DFT results

1. Ca$_{3}$S$_{2}$Se (space group P$\bar{6}$m2, No. 187), (11$\bar{2}$0) slab, film thickness 10.0 Å: DFT (r2SCAN) EA 2.14 eV